Au on C's site in C in Fd-3m (charge +1, spin 1, about C3v symmetry, nucleus: C with 4 C at 1.51 to 1.56 Å and 1 Au at 2.52 Å, 2.52 Å from the atom with the most spin, mean of 3 alike) was studied in r2SCAN on HSE06 geometries (remark: in a test radical the isotropic part was over 25% off the all-electron value), where its ¹³C Fermi contact term a equals -6.87 MHz and its axial component b of the carbon-13 hyperfine tensor (A∥ = a + 2b) equals 0.53 MHz.
Within hybrid DFT (HSE06), the Co_{Si} defect in 3C-silicon carbide in #216 (3C polytype, charge 0, spin 1/2, about Cs symmetry, nucleus: C with 3 Si at 1.86 to 1.90 Å and 1 Co at 1.93 Å, 1.93 Å from the atom with the most spin) is found to have a ¹³C Fermi contact term a of -36.8 MHz, an axial component b of the carbon-13 hyperfine tensor (A∥ = a + 2b) of -13.1 MHz, an atomic spin population (Voronoi partitioning) of -0.140 electrons, a site-projected net spin of s character (PAW sphere) of -0.008 electrons and an integrated p spin density inside the atomic PAW sphere of -0.086 electrons.